Task: estimate the DFT-r2SCAN result for Zr₂RhAs in P2₁/m.
Answer: abs. cross section per particle volume (small sphere in water, 400–700 nm) 13 μm²/μm³ and abs. cross section per particle volume (small sphere in water, 700–1350 nm) 6.2 μm²/μm³

Task: estimate the DFT-r2SCAN result for PdAu₆ in P4/mmm.
Answer: abs. cross section per particle volume (small sphere in water, 400–700 nm) 21 μm²/μm³ and abs. cross section per particle volume (small sphere in water, 700–1350 nm) 5.7 μm²/μm³

Q: What does DFT-r2SCAN give for ScZr2Ru2 in Cmcm?
A: The abs. cross section per particle volume (small sphere in water, 400–700 nm) is 12 μm²/μm³ and the abs. cross section per particle volume (small sphere in water, 700–1350 nm) is 4.2 μm²/μm³.

Task: estimate the r²SCAN+rVV10 result for ordered Sr₄As₀.₅P₂.₅ in I-4.
Answer: abs. cross section per particle volume (small sphere in water, 400–700 nm) 3.1 μm²/μm³ and abs. cross section per particle volume (small sphere in water, 700–1350 nm) 14 μm²/μm³